ZnCdHg3STe4 (Cm); PBEsol (remark: doubtful: the cell and its end members may not have kept one structure); energy of mixing from Cd2Hg3STe4 and Zn2Hg3STe4 in the R3m structure: -2.340 meV/atom